With LDA, we obtain for Ge-site In (InGe) (site 2 of 2) in SnGe<sub>2</sub>SiSe<sub>8</sub> in P2, monoclinic (substituted fraction x = 1/8) (remark: doubtful: it includes the strain energy of another functional's geometry) a substitutional energy of 0.38 eV. With PBEsol, we obtain for Co-site Fe (FeCo) in LaCoIn<sub>5</sub> in P4/mmm, tetragonal (substituted fraction x = 1/4) a substitutional energy of 0.50 eV.